Ir(CO)2* → Ir(CO)* + CO* over the Si-terminated (011) facet of IrSi (b < a < c) | harmonic transition-state theory on optB88-vdW//rev-vdW-DF2 (remark: the same calculation in rev-vdW-DF2 missed its lab check on barriers; the barrier may be too low, as DFT didn't follow the whole path) | log10 of the forward rate constant in s⁻¹ (200 °C) 0.1 | log10 of the forward rate constant in s⁻¹ (300 °C) 2.2 | log10 of the forward rate constant in s⁻¹ (400 °C) 3.7 | log10 of the backward rate constant in s⁻¹ (300 °C, per site at unit coverages) 6.9
CF2O(ads) → CFO(ads) + F(ads) on the Rh(211) surface | harmonic transition-state theory on r²SCAN+rVV10//rev-vdW-DF2 (remark: the same calculation in rev-vdW-DF2 missed its lab check on barriers; the slab's lower magnetic state isn't used) | log10 of the forward rate constant in s⁻¹ (200 °C) 10.5 | log10 of the forward rate constant in s⁻¹ (300 °C) 11.0 | log10 of the forward rate constant in s⁻¹ (400 °C) 11.3 | log10 of the backward rate constant in s⁻¹ (300 °C, per site at unit coverages) 0.7 | log10 of the reaction probability per collision from the gas (300 °C) 0.0
CH3C(C)C(CH)(CH3)O(ads) → CH3C(C)C(C)(CH3)O(ads) + H(ads) on the Ru(0001) surface | harmonic transition-state theory on RPBE//rev-vdW-DF2 | log10 of the forward rate constant in s⁻¹ (200 °C) 10.8 | log10 of the forward rate constant in s⁻¹ (300 °C) 11.2 | log10 of the forward rate constant in s⁻¹ (400 °C) 11.6 | log10 of the backward rate constant in s⁻¹ (300 °C, per site at unit coverages) 7.5
the reaction Al(C2H5)2* + CoCl2* → Al(C2H5)2Cl* + CoCl* on Al/Co-terminated CoAl(110) | harmonic transition-state theory on RPBE//rev-vdW-DF2 (remark: the saddle has no imaginary mode on a rigid slab; close to its periodic image, so may depend on the cell's size; the saddle is only one stage's, and another may be higher; the barrier may be too low, as DFT didn't follow the whole path; DFT didn't follow the whole path) | log10 of the forward rate constant in s⁻¹ (200 °C, per site at unit coverages) 8.8 | log10 of the forward rate constant in s⁻¹ (300 °C, per site at unit coverages) 9.6 | log10 of the forward rate constant in s⁻¹ (400 °C, per site at unit coverages) 10.1